Computed values

crystal & symmetry & system & functional & density of states N(E) averaged over approximately E$_F$ ± 0.2 eV [states/eV per atom] \\
\hline
Sc2Co2Zn & Immm & (100) surface, 5.9 Å film & DFT-HSE06 & 0.574 \\